{"compound": "P₂S₃", "space_group": "#2", "method": "PET-MAD-S 1.6+D3(BJ) (machine-learned potential)", "heat of formation [eV atom⁻¹]": -0.2, "experiment": "P2S3 (phase not stated): formation enthalpy = -19.2 kcal/mol (relative to white phosphorus)"}
{"compound": "Hf₂Zr₂CN₃", "space_group": "#187", "system": "neutral nitrogen monovacancy (VN) (next to 6 Hf), 32-atom cell, chemical potentials of the pure elements", "method": "DFT-r2SCAN", "remark": "doubtful: it includes the strain energy of another functional's geometry", "formation energy [eV]": 4.7}
{"compound": "CaF₂", "space_group": "#225", "method": "DFT-PBEsol", "static dielectric constant κ": 8, "experiment": "static permittivity = 6.7 (fluorite, 293 K)"}
{"compound": "CuAl₄", "space_group": "#12", "method": "DFT-PBE", "electronic DOS in a window of about ±0.2 eV centered on the Fermi energy [states/eV per atom]": 0.353}